DFT results

We ran PET-OMat-S (machine-learned potential) on orthorhombic IrNi$_4$Si$_{10}$ (iridium nickel silicide) [Immm] and found that its formation energy is -0.4 eV/atom.

When hexagonal WSnS$_4$ (tungsten tin sulfide) [P-6m2] is calculated with vdW-DF-cx (remark: doubtful: it includes the strain energy of another functional's geometry), the formation energy is -0.5 eV/atom.

When HfSn3O8 [P2/m] is calculated with DFT (PBEsol), the formation energy is -2.2 eV/atom.

When monoclinic HfGeSiS$_6$ [P2] is calculated with DFT (PBE), the formation energy is -0.5 eV/atom.

We ran TPSS on tetragonal Pb$_2$HfTiO$_6$ (lead hafnium titanium oxide) [P4/mmm] (starting from the P4/mmm structure) (remark: doubtful: it includes the strain energy of another functional's geometry) and found that its formation energy is -2.5 eV/atom.

We ran PBE+U on La4Mn3O12 [R-3] and found that its formation energy is -3.0 eV/atom.

We ran DFT (PBE) on tetragonal SmNi2Zn2 [No. 129] and found that its formation energy is -0.3 eV/atom.

We ran DFT (PBEsol) on orthorhombic Ni$_2$PAs [Amm2] (Amm2 configuration, 39% heteroatomic pairs) and found that its formation energy is -0.4 eV/atom.

When MnFe2BGe [I4/mcm] is calculated with DFT (PBE), the formation energy is -0.1 eV/atom.

When Mo7Ag [C2/m] is calculated with PET-OMat-S (machine-learned potential), the formation energy is 0.2 eV/atom.

When Pt2PdSi [Pmc21] is calculated with DFT (PBE) (remark: doubtful: the cell's symmetry or starting geometry may have kept it from a lower structure), the formation energy is -0.4 eV/atom.

We ran PBE+D3 on In5P2As3 [R3m] and found that its formation energy is -0.2 eV/atom.

We ran DFT (PBE) on trirutile zinc tantalate and found that its formation energy is -2.5 eV/atom.

Measurements on BaTiO3 (P4mm) find a formation enthalpy of -1659.8 kJ/mol (298 K). We ran DFT (PBE) on orthorhombic perovskite barium titanium oxide and found that its formation energy is -3.1 eV/atom.

We ran DFT (PBE) on CoNi3Si8 [Cmmm] and found that its formation energy is -0.4 eV/atom.

When tetragonal Ti$_2$CoAl intermetallic [P4/mmm] is calculated with BLYP (remark: doubtful: it includes the strain energy of another functional's geometry), the formation energy is -0.3 eV/atom.